interstitial N at the Σ5 (210)[001] symmetric tilt grain boundary in CsCl-type RuAl, one solute atom per 1.19 nm² | r²SCAN (remark: not checked against measurements) | E_seg at the most stable site, relative to a bulk RuAl interstitial site (negative = bound): -0.13 eV